With DFT (PBEsol), we obtain for a (202̄1)-oriented surface of niggliite (PtSn) a specific surface energy of 1.26 J m⁻². Calculations on potassium titanium oxide (KTi₅O₈) [Cm, monoclinic] with r2SCAN meta-GGA yield an E_form of -2.99 eV atom⁻¹. With r2SCAN meta-GGA, we obtain for a (401̄)-oriented surface of strontium niobium oxide (Sr₄Nb₅O₁₅) [C2/m, monoclinic] a specific surface energy of 1.19 J m⁻². With HSE06 hybrid DFT, we obtain for Bi2MgS4 [C2/m] a net magnetization of 0.00 μ_B/atom. Calculations on NaSr₃SiS₃ [Pban, orthorhombic] (gap: HSE06, wavelength: 589, thickness: 500) with r2SCAN with independent particles and HSE06's gap yield a polarization anisotropy of the absorption onset of 0.47 eV, an α at λ = 589 nm of 1.38 per μm, a photovoltaic efficiency limit for an absorber thickness of 500 nm of 20.3 % and a high-frequency dielectric constant ε∞ in the independent-particle approximation of 5.41. With r2SCAN meta-GGA, we obtain for the Fe-Co-Pt compound Fe₄Co₃Pt [Im3̄m, cubic] an E_form of -0.17 eV atom⁻¹. Calculations on PbS [C2/c] with r2SCAN+rVV10 yield a net magnetization of 0.00 μ_B/atom. Calculations on Al2TiN2 [P-6m2] with r2SCAN meta-GGA yield an E_form of -1.16 eV atom⁻¹. With HSE06 hybrid DFT, we obtain for magnesium beryllium fluoride (MgBeF₄) [I4₁/a, tetragonal] an atomic volume of 9.3 Å³/atom. With r2SCANh, we obtain for Ti₂TaP₆TeO₂₄ [R3, rhombohedral] an atomic volume of 13.4 Å³/atom. Calculations on lithium zinc sulfide (Li₄Zn₃S₅) [R3m, rhombohedral] with r2SCAN meta-GGA yield a ρ_calc of 2.98 g/cm3 and a cohesive energy (E_coh) of 3.34 eV atom⁻¹. With r2SCANh, we obtain for La8Ti7IrNb7WO48 [P1] a computed band-gap energy of 1.74 eV. Calculations on RbKSi4O9 [R3] with r2SCAN meta-GGA yield an E_form of -2.83 eV atom⁻¹. With r2SCAN meta-GGA, we obtain for lithium platinum rhodium oxide (LiPtRhO₄) [P2₁/m, monoclinic] an atomic volume of 11.4 Å³/atom. Calculations on a (110)-oriented surface of manganese palladium sulfide (MnPd₁₅S₁₆) [I4̄, tetragonal] with r2SCAN meta-GGA yield a specific surface energy of 0.89 J m⁻². With r2SCAN meta-GGA, we obtain for strontium gadolinium aluminum oxide (SrGdAlO₄) [Cmcm, orthorhombic] an atomic volume of 12.0 Å³/atom.